First-principles data

MoC (space group P-6m2), Be migration by the vacancy mechanism, on Mo's site, paired with a vacancy of Mo / PBEsol on r2SCAN geometries (remark: not checked against measurements; activation energies built on it missed their lab check) / E_m in the (001) plane: 2.54 eV / upper limit on the migration energy for diffusion in all three dimensions: 3.29 eV / energy of the highest solute–vacancy exchange transition state above the lowest-energy solute–vacancy pair: 0.26 eV
Zr (space group #194), Sb diffusing by the vacancy mechanism, Zr-site substitutional–vacancy pair, vacancy also on the Zr site / PBEsol on r2SCAN geometries (remark: not checked against measurements) / E_m in the (001) plane: 1.07 eV / upper limit on the migration energy for diffusion in all three dimensions: 1.29 eV / energy of the highest solute–vacancy exchange transition state above the lowest-energy solute–vacancy pair: 1.07 eV / solute–vacancy binding energy (positive = attractive): 0.20 eV
the Mo vacancy on Si-terminated C11b MoSi2(112), top atoms shifted to the lowest form found in the cut's own cell / r2SCAN (remark: this method missed its lab check on pure metals' adatoms; its lowest form is Si vacancy plus Mo vacancy plus Si adatom; a lower path may exist; a lower form of the defect may exist; may depend on the cell's size; may not be converged with the cell's size; uses lower magnetic states in which it wasn't relaxed; this form of the face wouldn't be stable in equilibrium) / activation energy for migration along [11-1]: 4.40 eV / total activation energy of diffusion (E_form + E_mig) in the [11-1] direction, stoichiometric crystal at 300 °C: 5.85 eV / hopping barrier along [11-1] measured from the deepest metastable state on the hop path: 3.95 eV
Ti₂AlC (space group #194), Ca diffusing by the vacancy mechanism, Al-site substitutional–vacancy pair, vacancy also on the Al site / RPBE on r2SCAN geometries (remark: not checked against measurements; a structure wasn't relaxed in its final electronic state; activation energies built on it missed their lab check) / E_m in the (001) plane: 0.77 eV / energy of the highest solute–vacancy exchange transition state above the lowest-energy solute–vacancy pair: 0.42 eV
V₂AlC (space group #194), Mnᵢ migration / RPBE on r2SCAN geometries (remark: not checked against measurements) / E_m in the (001) plane: 0.28 eV / upper limit on the migration energy for diffusion in all three dimensions: 4.06 eV / highest saddle-point energy along the Mn diffusion path relative to bulk Mn: 3.49 eV
VN (space group #187), Na diffusing by the vacancy mechanism, V-site substitutional–vacancy pair, vacancy also on the V site / r2SCAN (remark: not checked against measurements; a structure wasn't relaxed in its final electronic state; activation energies built on it missed their lab check) / E_m in the (001) plane: 2.49 eV / upper limit on the migration energy for diffusion in all three dimensions: 2.96 eV / energy of the highest solute–vacancy exchange transition state above the lowest-energy solute–vacancy pair: 0.53 eV
Ta₄N₅ (space group #87), Ptᵢ migration / r2SCAN (remark: not checked against measurements) / diffusion barrier along [001]: 4.16 eV / upper limit on the migration energy for diffusion in all three dimensions: 4.26 eV / highest saddle-point energy along the Pt diffusion path relative to bulk Pt: 8.79 eV
NbAl₃ (space group #139), Ca diffusing by the vacancy mechanism, Al-site substitutional–vacancy pair, vacancy also on the Al site / r2SCAN (remark: not checked against measurements; activation energies built on it missed their lab check) / E_m in the (001) plane: 1.55 eV / upper limit on the migration energy for diffusion in all three dimensions: 2.17 eV / energy of the highest solute–vacancy exchange transition state above the lowest-energy solute–vacancy pair: 1.55 eV
Ta₄N₃ (space group #139), Alᵢ migration, rock-salt (B1) derivative with ordered vacancies / HSE06 on r2SCAN geometries (remark: not checked against measurements; a hybrid on so coarse a k-mesh is unreliable in a metal) / E_m in the (001) plane: 2.93 eV
NbC (space group Fm-3m), Rh migration by the vacancy mechanism, on Nb's site, paired with a vacancy of Nb / optB86b-vdW on r2SCAN geometries (remark: not checked against measurements; activation energies built on it missed their lab check) / E_m (3D): 4.45 eV / energy of the highest solute–vacancy exchange transition state above the lowest-energy solute–vacancy pair: 2.23 eV
Ni₂Si (space group #62), Osᵢ migration, lattice parameters b < a < c / PBEsol on r2SCAN geometries (remark: not checked against measurements) / diffusion barrier along [010]: 2.05 eV / highest saddle-point energy along the Os diffusion path relative to bulk Os: 5.92 eV
Au (space group #225), Sb diffusing by the vacancy mechanism, Au-site substitutional–vacancy pair, vacancy also on the Au site / optB86b-vdW on r2SCAN geometries (remark: not checked against measurements) / E_m (3D): 0.64 eV / energy of the highest solute–vacancy exchange transition state above the lowest-energy solute–vacancy pair: 0.47 eV / solute–vacancy binding energy (positive = attractive): 0.19 eV